BaSiN2 [I-42d] by DFT-PBEsol → hole eff. mass (directional harmonic avg.) 0.752 m_e, G_VRH 44.82 GPa, E_VRH 121.5 GPa, elastic constant C11 265.2 GPa, elastic constant C12 72.38 GPa
Nb3As [Pm-3n] by DFT-PBEsol (remark: doubtful) → DOS near E_F (about ±0.2 eV) 0.553 states/eV per atom
CsKBr2 [R-3m], at 2 GPa by PET-MAD-S 1.6 (machine-learned potential) → volume 37.4 Å^3/atom
AgCuAl2O4 [P-6m2] by r²SCAN+rVV10 (remark: doubtful) → hole eff. mass (directional harmonic avg.) 6.452 m_e